DFT results

Within r2SCAN, Y2Pd6B (space group Fm-3m) is found to have an imaginary part of the interband dielectric function at 0.5 eV of 74, an imaginary part of the interband dielectric function at 0.75 eV of 53, an imaginary part of the interband dielectric function at 1 eV of 28, an imaginary part of the interband dielectric function at 1.25 eV of 19, an imaginary part of the interband dielectric function at 1.5 eV of 18 and an imaginary part of the interband dielectric function at 2 eV of 19.

ScPtAu2 intermetallic (space group I4/mmm, #139) was studied in r2SCAN, where its imaginary part of the interband dielectric function at 3 eV equals 23 and its imaginary part of the interband dielectric function at 5 eV equals 9.2.

Within r2SCAN, calcium palladium telluride (CaPd7Te2) (space group I4/mmm, #139) is found to have an imaginary part of the interband dielectric function at 0.5 eV of 35, an imaginary part of the interband dielectric function at 0.75 eV of 29, an imaginary part of the interband dielectric function at 1 eV of 23, an imaginary part of the interband dielectric function at 1.25 eV of 20, an imaginary part of the interband dielectric function at 1.5 eV of 17 and an imaginary part of the interband dielectric function at 2 eV of 16.

Within r2SCAN, ScHfZrAl intermetallic (space group Pmmm, #47) is found to have an imaginary part of the interband dielectric function at 3 eV of 11 and an imaginary part of the interband dielectric function at 5 eV of 5.6.

barium yttrium palladium selenide (BaYPdSe3) (space group P21/m, #11) was studied in r2SCAN+rVV10, where its imaginary part of the interband dielectric function at 3 eV equals 5.3 and its imaginary part of the interband dielectric function at 5 eV equals 7.4.

NiRh4CuAl2 (space group P4/mmm) was studied in r2SCAN, where its imaginary part of the interband dielectric function at 3 eV equals 15 and its imaginary part of the interband dielectric function at 5 eV equals 5.5.

yttrium ruthenium aluminum boride (YRu2Al2B) (space group P4/mmm, #123) was studied in r2SCAN, where its imaginary part of the interband dielectric function at 0.5 eV equals 34, its imaginary part of the interband dielectric function at 0.75 eV equals 32, its imaginary part of the interband dielectric function at 1 eV equals 27, its imaginary part of the interband dielectric function at 1.25 eV equals 18, its imaginary part of the interband dielectric function at 1.5 eV equals 13 and its imaginary part of the interband dielectric function at 2 eV equals 11.

nickel aluminum silicide (Ni5Al3Si2) (space group Cmcm, #63) was studied in r2SCAN, where its imaginary part of the interband dielectric function at 3 eV equals 11 and its imaginary part of the interband dielectric function at 5 eV equals 12.

Within r2SCAN, stannite Cu2HgSnSe4 (space group I-42m, #121) is found to have an imaginary part of the interband dielectric function at 0.5 eV of 5.2, an imaginary part of the interband dielectric function at 0.75 eV of 5.6, an imaginary part of the interband dielectric function at 1 eV of 6.2, an imaginary part of the interband dielectric function at 1.25 eV of 9.0, an imaginary part of the interband dielectric function at 1.5 eV of 10 and an imaginary part of the interband dielectric function at 2 eV of 5.9.

ordered CoTe1.5Se0.5 (space group C2/m, #12) was studied in r2SCAN+rVV10, where its imaginary part of the interband dielectric function at 0.5 eV equals 35, its imaginary part of the interband dielectric function at 0.75 eV equals 28, its imaginary part of the interband dielectric function at 1 eV equals 26, its imaginary part of the interband dielectric function at 1.25 eV equals 23, its imaginary part of the interband dielectric function at 1.5 eV equals 18 and its imaginary part of the interband dielectric function at 2 eV equals 19.

Within r2SCAN, Pd2Te2Se (space group P21/m, #11) is found to have an imaginary part of the interband dielectric function at 0.5 eV of 95, an imaginary part of the interband dielectric function at 0.75 eV of 64, an imaginary part of the interband dielectric function at 1 eV of 41, an imaginary part of the interband dielectric function at 1.25 eV of 31, an imaginary part of the interband dielectric function at 1.5 eV of 26 and an imaginary part of the interband dielectric function at 2 eV of 18.

Zr5FeRh2 intermetallic (space group Pbam, #55) was studied in r2SCAN, where its imaginary part of the interband dielectric function at 3 eV equals 20 and its imaginary part of the interband dielectric function at 5 eV equals 10.